Simulation summary

Calculations on a struck Sb lattice atom in Sb2Te3 (antimony tritelluride) (tetradymite-type (R-3m), 6-fold Te coordination of the PKA, 140 atoms, 0 K, r2SCAN+rVV10 lattice constants, PKA direction [-1 0.39 0.61 0.14] in four-index hexagonal notation, 19° from the nearest PKA→neighbour bond vector, passing 1.0 Å from the Te atom 2.8 Å along its path, one run with E_PKA = 20.6 eV) with PBEsol on r2SCAN geometries (remark: not checked against measurements) yield an energy stored in the relaxed damage of 0.88 eV.
Calculations on a struck Al lattice atom in AlAs (aluminium arsenide) (space group F-43m, no. 216) (10.9 eV transferred to an atom coordinated to 4 As, single event, 144 atoms per cell, 0 K, initial momentum along [0.27 -0.77 1], 48° off the direction to a bonded atom, Al lying 3.9 Å downrange at a lateral offset of 1.0 Å) with r²SCAN (remark: not checked against measurements) yield an energy stored in the relaxed damage of 5.43 eV.
With r²SCAN, we obtain for a struck Sb lattice atom in GaSb (gallium(III) antimonide) (space group F-43m, no. 216) (one simulation of a primary knock-on atom with 4 bonds to gallium, 0 K cell of 144 atoms, launched with 8.29 eV roughly 3° off [-1-1-1] and 3° from head-on toward a bonded neighbor, launch line passing 0.1 Å from the gallium atom 2.6 Å ahead) (remark: not checked against measurements) an energy stored in the relaxed damage of 4.07 eV.